Calculated properties

crystal, space group, case, method, result, experiment
ZrRuIrIn, F-43m, -, r2SCAN+rVV10, density ρ 12.39 g/cm^3; atomization energy per atom 6.40 eV per atom; total DOS at the Fermi energy 0.071 per eV per atom, -
O2PbU2, "I4/mmm, tetragonal", -, r²SCAN, density ρ 11.60 g/cm^3; energy relative to competing phases -53 meV/atom; atomization energy per atom 6.21 eV per atom; total DOS at the Fermi energy 0.28 per eV per atom, -
I2NbSe2, "C2/m, monoclinic", -, r2SCAN+rVV10, density ρ 5.50 g/cm^3; energy relative to competing phases -26 meV/atom; atomization energy per atom 3.67 eV per atom, -
Cs3NiO3, "P-1, triclinic", -, r2SCAN+U, density ρ 4.94 g/cm^3; energy relative to competing phases -15 meV/atom, -
AgNa2PS4, "Pmn2_1, orthorhombic", -, revTPSS, density ρ 2.89 g/cm^3, -
Cu3GeS4, "I-42m, tetragonal", -, r2SCAN+rVV10, density ρ 4.58 g/cm^3; energy relative to competing phases -17 meV/atom; atomization energy per atom 4.03 eV per atom; total DOS at the Fermi energy 0.57 per eV per atom, -
KLiNaP7, "P-1, triclinic", -, r²SCAN, density ρ 1.94 g/cm^3; energy relative to competing phases 9 meV/atom; atomization energy per atom 3.17 eV per atom, -
monoclinic BLiO2, -, -, r²SCAN, density ρ 2.24 g/cm^3; energy relative to competing phases 16 meV/atom; atomization energy per atom 5.91 eV per atom, density 2.18 g/cm³
Mo4O8Si, "F-43m, cubic", -, r²SCAN, density ρ 6.41 g/cm^3; energy relative to competing phases 175 meV/atom; atomization energy per atom 5.82 eV per atom, -
Hf3Zr3Cu2Au, I4mm, -, r²SCAN, density ρ 10.72 g/cm^3; energy relative to competing phases 8 meV/atom; atomization energy per atom 5.51 eV per atom; total DOS at the Fermi energy 0.52 per eV per atom, -
BaSn2P2, R-3m, no spin, r²SCAN, density ρ 5.20 g/cm^3; atomization energy per atom 3.65 eV per atom, -
IrPtSe3Te, "Pnma, orthorhombic", -, r²SCAN, density ρ 8.88 g/cm^3; energy relative to competing phases 27 meV/atom; atomization energy per atom 4.18 eV per atom, -
PdPt2Zr, "Cmcm, orthorhombic", -, r²SCAN, density ρ 15.01 g/cm^3; energy relative to competing phases -2 meV/atom; total DOS at the Fermi energy 0.28 per eV per atom, -
BeN2Si, "Pca2_1, orthorhombic", -, r2SCAN+rVV10, density ρ 3.26 g/cm^3; energy relative to competing phases -149 meV/atom; atomization energy per atom 6.03 eV per atom, "BeN2Si (wurtzite, P63mc): density 3.24 g/cm³ (X-ray density)"
Al2Hf6O, "Fm-3m, cubic", -, r²SCAN, density ρ 11.42 g/cm^3; atomization energy per atom 6.15 eV per atom; total DOS at the Fermi energy 0.048 per eV per atom, -
Co6GaP2, P-62m, -, r²SCAN, density ρ 8.01 g/cm^3; energy relative to competing phases 171 meV/atom; atomization energy per atom 4.39 eV per atom; total DOS at the Fermi energy 0.54 per eV per atom, -
ZnAs2, P21/c, -, r²SCAN, density ρ 5.12 g/cm^3; energy relative to competing phases -91 meV/atom; atomization energy per atom 2.63 eV per atom, density 5.08 g/cm³
NaCa3Gd4Ti3Ta4NbO28, P1, -, r²SCAN, density ρ 6.45 g/cm^3; energy relative to competing phases 45 meV/atom; atomization energy per atom 6.89 eV per atom, -
LaNO2Ti, "Ima2, orthorhombic", -, r²SCAN, density ρ 6.21 g/cm^3; energy relative to competing phases 37 meV/atom; atomization energy per atom 6.77 eV per atom, -
Ca2NbO6Ti, "R3, rhombohedral", -, r²SCAN, density ρ 4.14 g/cm^3; energy relative to competing phases 97 meV/atom; atomization energy per atom 6.42 eV per atom, -
ordered W0.5Mo0.5Se2, "P-6m2, hexagonal", -, rev-vdW-DF2, density ρ 8.01 g/cm^3; energy relative to competing phases 3 meV/atom, -
O7V2Zr, "C2/c, monoclinic", -, r²SCAN, density ρ 2.50 g/cm^3; energy relative to competing phases 23 meV/atom; atomization energy per atom 6.36 eV per atom, "O7V2Zr (cubic, Pa-3): density 3.0223 g/cm³ (ceramic, 300 K, XRD Rietveld refinement)"
GaIn2O8ScSr2, "Pmc2_1, orthorhombic", spin-paired calculation, r²SCAN, density ρ 6.14 g/cm^3; atomization energy per atom 5.30 eV per atom, -
F6Mg2Mn, "P-31m, trigonal", -, r2SCAN+U, density ρ 3.49 g/cm^3; energy relative to competing phases 23 meV/atom, -
Ga2NdZn2, "I4/mmm, tetragonal", -, r²SCAN, density ρ 7.35 g/cm^3; energy relative to competing phases -36 meV/atom; total DOS at the Fermi energy 0.24 per eV per atom, -
BiIn7Sb2Te6, "C2, monoclinic", -, r²SCAN, density ρ 5.74 g/cm^3; energy relative to competing phases 37 meV/atom; atomization energy per atom 2.72 eV per atom, -
Ge2K2O5, "Pbcn, orthorhombic", spin-paired calculation, r2SCAN+U+rVV10, density ρ 3.21 g/cm^3, -
Fe10MnSb10Ta9, "P-4m2, tetragonal", -, r²SCAN, density ρ 11.10 g/cm^3; energy relative to competing phases 26 meV/atom; atomization energy per atom 5.06 eV per atom; total DOS at the Fermi energy 0.07 per eV per atom, -
KBa7Fe2Ti3Nb3O24, R3m, -, r2SCAN+U, density ρ 6.05 g/cm^3; energy relative to competing phases 7 meV/atom, -
Ba4In2Se5Te2, "P4/mbm, tetragonal", -, r2SCAN+rVV10, density ρ 5.65 g/cm^3; energy relative to competing phases -13 meV/atom; atomization energy per atom 4.24 eV per atom, -
cinnabar-type HgTe, -, -, r²SCAN, density ρ 8.33 g/cm^3; energy relative to competing phases 35 meV/atom; atomization energy per atom 1.53 eV per atom, "HgTe (F-43m): cohesive energy 1.6 eV per atom (298 K); HgTe (sphalerite, F-43m): density 8.0855 g/cm³ (298 K, X-ray density)"
BaLaN3Si, "Cmce, orthorhombic", -, r²SCAN, density ρ 6.02 g/cm^3; energy relative to competing phases 85 meV/atom; atomization energy per atom 5.51 eV per atom, -